When a (100) slab of SrAu₂Zn₂ (P4/nmm, #129) (4.5 Å film) is calculated with r²SCAN (remark: doubtful: the k-mesh, or the interpolation on it, may be too coarse), the electronic density of states near the Fermi level (within about 0.2 eV) is 0.347 states/eV per atom.
We ran vdW-DF-cx on Be substituting for Al (site 2 of 2) in CaAl2O4 (P21/m) (1 in 8) (remark: doubtful) and found that its net spin magnetisation per cell is 0.378 μB and its largest local spin magnetic moment μ_spin is 0.115 μB.
When MgY₂Cd₄ (C2/m, #12) is calculated with r²SCAN, the density ρ is 6.391 g/cm^3, the mean nearest-neighbour (NN) spacing is 2.948 angstrom, the length of lattice vector a is 10.87 angstrom, the b is 4.755 angstrom, the length of lattice vector c is 6.996 angstrom and the lattice parameter β (conventional cell) is 110.5 °.
We ran HISS on Y₆PtIn₂ (P6̄2m, #189) and found that its electronic density of states near the Fermi level (within about 0.4 eV) is 0.919 states/eV per atom.
We ran r²SCAN on Ga on the Cr site (GaCr) in B1 CrN (1 in 16) (remark: not the ground state; doubtful) and found that its net spin magnetisation per cell is 44.43 μB.
When a neutral Au-on-Cu antisite (AuCu) in AuCuSn₃ (P1̄, #2) (30-atom cell) is calculated with GGA-PBEsol, the average outward movement of the atoms coordinating the defect site is 0.087 angstrom and the maximum displacement of a host atom from its unrelaxed position is 0.255 angstrom.
When a neutral Zn-on-Rh antisite (ZnRh) (site 1 of 2) in Rh₃Zn (I4/mmm, #139) (32-atom cell) is calculated with r²SCAN, the electronic density of states near the Fermi level (within about 0.4 eV) is 0.854 states/eV per atom.
We ran r²SCAN on the (100) surface of HfRu2Si2 (I4/mmm) (4.0 Å film) and found that its mean nearest-neighbour (NN) spacing is 2.446 angstrom, its slab thickness d between the centres of the outermost atoms is 2.536 angstrom and its shortest nearest-neighbor distance is 2.362 angstrom.
We ran GGA-PBEsol on KLi2As (Pmmn) and found that its atomic volume is 23.0 Å^3/atom.
We ran GGA-PBEsol on a (100) slab of Ni₃Al₂ (Fdd2, #43) (6.3 Å film) and found that its electronic density of states near the Fermi level (within about 0.2 eV) is 0.669 states/eV per atom.
When a (101̄0) slab of Sc₂Zn₂O₅ (P3̄m1, #164) (11.0 Å film) is calculated with r²SCAN, the EA is 3.36 eV.
When Cu₂SnSSe₂ (Cmc2₁, #36) is calculated with PET-OMat-S (machine-learned potential), the formation energy per atom is -0.28 eV/atom.